Crystal, Symmetry, Case, Theory, Remark, E_vac − E_F [eV]
orthorhombic LuNiAl2, "Cmcm, no. 63", "(1 1 0) surface plane, 11.1 Å slab", HSE06, -, 4.5
cubic Nb2Ru6B, "Fm-3m, no. 225", "(1 1 1) surface plane, 4.5 Å slab", r2SCAN+D3(BJ)-ATM, -, 5.0
tetragonal Sr2MgRhO6, "I4/m, no. 87", "(1 0 0) surface plane, 8.3 Å slab", PBEsol, not the ground state; doubtful, 5.6
Hf4ZrC5, I4/m, "(110) surface, 20.7 Å film", r2SCAN, -, 3.8
Heusler ScCu2Al, -, "(1 1 0) surface plane, 8.7 Å slab", AM05, -, 3.4
SrHgO2, R-3m, "(10-10) surface, 11.0 Å film", PBEsol, -, 3.8
orthorhombic BaZn2Al5, "Immm, no. 71", "(1 0 0) surface plane, 10.6 Å slab", r2SCAN+SOC, -, 3.6
tetragonal YbRu2Ge2, "I4/mmm, no. 139", "(1 0 0) surface plane, 4.2 Å slab", r2SCAN, -, 4.4
BaRh2GeP, I4mm, "(100) surface, 6.0 Å film", HSE12s+SOC, -, 3.4
Ta4WRu, -, "(110)-oriented slab, ca. 9 Å thick", HSE06, -, 4.7
Mn4CoAl5, P4/mmm, "(110) surface, 5.8 Å film", r2SCAN, -, 4.7
monoclinic NbAs2, "C2/m, no. 12", "(1 1 0) surface plane, 9.3 Å slab", HSE06, -, 5.1
tetragonal Ti4Co5Ag, "P4/mmm, no. 123", "(1 1 0) surface plane, 6.3 Å slab", PBEsol, -, 4.4
CrPO5, -, "S substituting for P in a sheet, 1 in 4", r2SCAN+rVV10, -, 6.0
Rh4NiZn, -, "(100) film, about 13 Å thick (on the ordered crystal's own axes), with Pt for the outermost Ni", HSE06, -, 5.0
tetragonal NbPd8, "I4/mmm, no. 139", "(1 0 0) surface plane, 16.5 Å slab", r2SCAN+D3(BJ)-ATM, -, 4.7